Computed values

According to DFT-PBE, the (001) surface plane of rocksalt TiN (#225) (slab thickness = 8.5 Å) has an electron work function of 2.8 eV. Experimentally, TiN (Fm-3m) has a work function of 4.7 eV.
At the DFT (r2SCAN) level, the (10-10) surface of W2MoN3 (P-62m) (8.6 Å film) shows an electron work function of 4.6 eV.